Computed values

Y2MgNi2 [Cmmm] by DFT (r2SCAN) => net spin moment 0.00 μB per atom
BaRhSn4 [Cmcm] by r2SCAN+rVV10 => net spin moment 0.00 μB per atom